Simulation summary

CuBe [Pm-3m] (in shear on (110) along [1-11], other stresses relaxed) was studied in PBEsol (remark: the same calculation in r2SCAN missed its lab check), where its theoretical strength in shear τ$_{th}$ (first local maximum of the Cauchy stress) equals 5.69 GPa.

The reaction Hf* + 4 F* + 4 HNMe2(g) → Hf vacancy + Hf(NMe2)4(g) + 4 HF(g) at a top Hf atom (originally bonded to 6 F) on amorphous HfF4 (1.39 nm² cell) was studied in HSE06-D3(BJ)//r2SCAN+rVV10 (remark: r2SCAN+rVV10 missed its lab check on which materials etch; one site of one small amorphous model), where its ΔE$_{rxn}$ per atom removed (overall reaction) equals 7.23 eV.

Within scalar-relativistic MP2, an isolated neutral La–Re atom pair (spin-polarized (unrestricted), lowest state found) (remark: unlike r2SCAN's) is found to have a net number of unpaired electrons at 0.8 Å of 2, a net number of unpaired electrons at 1.8 Å of 0.00 and a net number of unpaired electrons at 2 Å of 0.00.

Within rev-vdW-DF2, the band of the Hf-O stretch of O bonded to two Hf (mixed with the Hf-O stretch of OH bonded to two Hf; one mode per cell) at the reacting site before the step O-H* + O-HfCl3* → (O)2HfCl2* + HCl (earlier: HfCl4 binds at O-H and loses Cl as HCl) on amorphous HfO2 with 6.7 OH per nm² (1.2 nm² cell) (remark: such values missed their lab check in r2SCAN+rVV10; one small patch, and a learned potential made the glass; less sure, as it couples to atoms that were held) is found to have a harm. freq. of 428 cm⁻¹.

A Zn atom (bonded to 4 O; 3.94 Å from the defect) at interstitial H (charge -1; as a hydroxyl; nearest metals Zn at 2.7 Å, In at 2.7 Å, Zn at 2.8 Å, Zn at 3.1 Å and Zn at 3.1 Å) in amorphous In-Zn mixed oxide with a molar In-to-Zn ratio of 1:2 was studied in r2SCAN (remark: not checked against measurements; a learned potential made the glass; it may ionize in a larger cell; metals trap two of the electrons, and in HSE06 such forms are almost never as stable as charge +1; includes a lasting rearrangement of the glass; without the cell's charged background, about 0.2 eV higher per unit of positive charge; with the core hole its sign may differ), where its ΔE$_{B}$(Zn 1s, initial state) with respect to the pristine-film Zn average equals -0.13 eV and its Zn 1s binding energy shift in the initial-state approximation, relative to the same atom without the defect equals -0.37 eV.

An O atom (neighbours Ga at 1.86 Å (which has 4 O), Zn at 1.91 Å (4 O), In at 2.11 Å (5 O)) in amorphous In-Ga-Zn oxide (In:Ga:Zn = 2:3:1) (defect-free, quenched sample 7, 1 eV broadening, energy scale calibrated to ZnO's measured peak) was studied in r2SCAN with half a core hole (remark: such values missed their lab check; a learned potential made the glass), where its onset energy of the oxygen K-edge NEXAFS spectrum at the 0.25 Mb level equals 532.18 eV, its spectral centroid E$_{c}$ of the oxygen K-edge absorption in the range 528 to 548 eV equals 538.97 eV, its X-ray absorption peak energy E$_{p}$ (O K edge, 1st of 3 peaks) equals 534.7 eV, its photon energy of O K-edge absorption peak 2 of 3 equals 537.1 eV and its O K-edge XANES peak position (peak 3 of 3) equals 546.3 eV.

An ordered monolayer of the alkyne C14H26 (R-C≡CH → RCC* + ½ H2, R = dodecyl) on clean RuAl(110) surface (molecular coverage 3.99 nm⁻², 1 per periodic cell) was studied in rev-vdW-DF2 (remark: not checked against measurements; r2SCAN+rVV10's magnetism here may be an artefact), where its average reaction energy per adsorbate (uncoated surface and gas as reference, negative = favourable) equals -3.22 eV, its area-normalized reaction energy with respect to the uncoated substrate and the vapor (negative values favorable) equals -12.8 eV/nm² and its work function Φ of the uncoated substrate equals 4.97 eV.

Substitutional scandium on the aluminum site neighboring a vacancy on the aluminum sublattice (ScAl–VAl) in wurtzite AlN [P6$_{3}$mc, hexagonal] (charge -2, spin 1/2, about C1 symmetry, nucleus: Al with 4 N at 1.87 to 1.90 Å, 1.87 Å from the atom with the most spin, the higher in isotropic coupling's size of 2 such) was studied in PBEsol on HSE06 geometries (remark: the isotropic part lacks core polarization), where its isotropic hyperfine parameter a for ²⁷Al equals -21.7 MHz and its ²⁷Al dipolar hyperfine coupling b (A$_{∥}$ = a$_{iso}$ + 2b) equals 1.05 MHz.